1. ZnCoSi [P2₁/m], keeping the CoAlSi lattice: DFT-PBEsol avg. NN distance r_NN 2.298 Å, mean distance between the zinc site and the 10 closest atoms 2.638 Å
2. Pd₅Hf [Cmmm]: SCAN+rVV10 V/N 15.2 A^3/atom
3. Sb2InGaS6 [R3]: WC m_h* (harmonic average over directions) 0.559 mₑ
4. AuLiTe [P6₃mc]: DFT-PBEsol minimum optical phonon frequency ω_min at the Γ point (imaginary modes negative) 25.52 1/cm
5. Cd₂MgTe₃ [Cmc2₁]: CAM-B3LYP calculated electronic band gap 4.58 eV
6. Cd₃BeTe₂Se₂ [Cmm2]: DFT-PBEsol K_0 51 GPa
7. GdKTe₂ [R-3m]: DFT-HSE06 minimum optical phonon frequency ω_min at the Γ point (imaginary modes negative) 84.67 1/cm
8. BaC2 [C2/m]: PET-MAD-S 1.6+D3(BJ) (machine-learned potential) minimum optical phonon frequency ω_min at the Γ point (imaginary modes negative) 45.05 1/cm
9. HfMg₆O₈ [Fm-3m]: DFT-HSE06 (remark: without LO-TO splitting) ω_max(Γ) 706 1/cm
10. NbLaSr₂O₆ [C2/m]: DFT-r2SCAN theoretical density 5.503 g/cm3, avg. NN distance r_NN 2.142 Å, length of lattice vector a 10.20 Å, lattice constant b 5.969 Å, c-axis lattice parameter 6.018 Å, β angle of the conventional unit cell 124.0 deg
11. NbZrP₂ [R3m]: SCAN density of states within about 0.2 eV of the Fermi energy 0.556 states/eV per atom, average band velocity magnitude at E_F 4.238 10⁵ m/s
12. GaBaAs [P3m1], keeping the BaGaSb lattice: DFT-r2SCAN avg. NN distance r_NN 3.018 Å, mean distance between the arsenic site and the 3 closest atoms 2.822 Å